Simulation summary

Calculations on orthorhombic MgNiSb (space group Pnma) with DFT (r2SCAN) yield a formation enthalpy of -0.33 eV atom⁻¹.

Calculations on the (100) facet of cubic Lu4ON3 (space group Pm-3m) with DFT-PBE yield a surface energy σ of 1.14 J m-2.

With PBE (216 sites) and PyCCE, we obtain for the neutral SV center with a back Ge atom in 3C-SiC with 1.1% ¹³C and 0.56% ²⁹Si a nuclear-spin quantum memories per color center of 0.192, a T_2,Ramsey of 3.70 µs and a transverse relaxation time T_2 of 2.81 ms.

Calculations on cubic CsAlO2 (space group Fd-3m) with an optimally tuned hybrid (PBE-based) yield an optimally tuned short-range exact-exchange fraction of 32.4 % and a Wannier function spread (tuning orbital) of 1.96 Å².

With r2SCAN+rVV10, we obtain for trigonal Ba3Pt2 (space group P-3m1) a ρ of 6.75 g cm⁻³, a formation energy with respect to competing phases of 43 meV atom⁻¹, a cohesive energy of 4.48 eV atom⁻¹ and a DOS(E_F) of 0.35 per eV per atom.

With DFT (r2SCAN), we obtain for hexagonal Hf2NiPt5 (space group P-62m) a V/N of 15.6 Å3/atom.

With DFT-PBE, we obtain for H–Si–NH–Si–Cl dimers a strain and crowding energy E_strain+crowding of 0.14 eV per dimer and an ionization potential of 4.63 eV.

With DFT (r2SCAN), we obtain for a native O interstitial (O_i) in 2H-YCuO2 (space group P63/mmc) a binding energy of an extra oxygen atom to the host lattice of 1.23 eV, a volume occupied by a single inserted O atom of -2.3 Å3, a total magnetic moment of the cell with one extra O atom relative to the pristine cell of 2 Bohr magnetons and a magnitude of the relaxation volume of a single O interstitial of 2.3 Å3.